DFT results

tungsten silicide (I4/mmm, #139), Si_{i} center, interstitial void site, not a split interstitial, lowest-energy configuration found | PBEsol + dilute-defect thermodynamics with r²SCAN vibrations (remark: not checked against measurements; may not be converged with the cell's size) | log10 c_eq (per lattice site) at 400 °C, stoichiometric composition: -41.3 | base-10 logarithm of the equilibrium number of defects per lattice site at 400 °C in off-stoichiometric material with 0.2 at.% excess silicon: -35.2 | base-10 logarithm of the equilibrium number of defects per lattice site at 400 °C in off-stoichiometric material with 0.2 at.% excess tungsten: -51.1
bare Pt(111), ordered monolayer of the sulfonic acid C6H6O3S (R-SO3H → RSO3* + ½ H2, R = phenyl), 5 molecules per nm², 2 per cell | rev-vdW-DF2 (remark: not checked against measurements; includes a rearrangement of the surface) | energy change per molecule on reaction of the gas with the uncoated surface (negative if energy is released): -0.77 eV | area-normalized reaction energy with respect to the uncoated substrate and the vapor (negative values favorable): -3.9 eV/nm²
amorphous GaF3 model, reaction Ga* + 3 F* + 2 H(Me2amd)(g) → Ga vacancy + GaF(Me2amd)2(g) + 2 HF(g) (Me2amd = N,N'-dimethylacetamidinate) at a top Ga atom (originally bonded to 5 F), in-plane supercell area: 1.39 nm2 | ωB97M-V//r²SCAN+rVV10 (remark: r2SCAN+rVV10 missed its lab check on which materials etch; one site of one small amorphous model) | overall reaction energy per removed atom: 2.53 eV
an adlayer of CH3 on Al-terminated D023-ZrAl3(110), 1.47 nm² cell | RPBE//rev-vdW-DF2 (remark: not checked against measurements; the surface itself rearranges; at best metastable in rev-vdW-DF2) | ΔE_ads per adsorbate (mean, 10.9 nm^-2, negative = exothermic): -1.19 eV